DD-r2SCAN run on alpha-quartz SiO2 (P3221), B on Si's site next to Zr on Si's site, in its lowest form at each charge (remark: not checked against measurements) finished: defect relaxation volume in charge state -1 at EF = E_VBM = 8.8 Å3, relaxation volume in charge state -1 with the Fermi level at the conduction band minimum = -11.9 Å3, change in formation energy per unit tensile biaxial strain in the (001) plane for charge state -1 with the Fermi level at the valence band maximum = -51 meV/%, strain sensitivity of the defect formation energy under [100] uniaxial tensile stress, signed minimum over orientations (q = -1, Fermi level at VBM) = -66 meV/%, upper limit over orientations of the formation energy vs. tensile strain slope, uniaxial stress along [100], charge -1, Fermi energy at the valence band edge = 46 meV/%